Q: What does DD-PBE0 on HSE06 geometries give for the vacancy–vacancy complex (VP–VGa) in gallium phosphide (GaP) (charge +2, spin 1, about Cs symmetry, nucleus: P with 4 Ga at 2.36 to 2.37 Å, 3.87 Å from the atom with the most spin) (remark: the isotropic part lacks core polarization)?
A: The isotropic ³¹P hyperfine coupling a is 14.6 MHz and the axial ³¹P hyperfine coupling b (A∥ = a + 2b) is 8.01 MHz.

Q: What does PBEsol on HSE06 geometries give for the O–P complex (Oᵢ–P_Si) in beta-N₄Si₃ (charge 0, spin 1/2, about Cs symmetry, nucleus: P with 1 O at 1.49 Å and 3 N at 1.66 to 1.69 Å, part of the defect, 3.0 Å from the atom with the most spin) (remark: the isotropic part lacks core polarization; in a test radical the isotropic part was over 25% off the all-electron value)?
A: The isotropic ³¹P hyperfine coupling a is -1.00 MHz and the axial ³¹P hyperfine coupling b (A∥ = a + 2b) is 0.73 MHz.

Task: estimate the HSE06 result for a P self-interstitial (Pᵢ) in indium phosphide (InP) (charge 0, spin 1/2, about Cs symmetry, nucleus: P with 1 P at 2.13 Å and 3 In at 2.45 to 2.94 Å, part of the defect and with the most spin) (remark: the isotropic part lacks core polarization).
Answer: isotropic ³¹P hyperfine coupling a 42.8 MHz and axial ³¹P hyperfine coupling b (A∥ = a + 2b) 191 MHz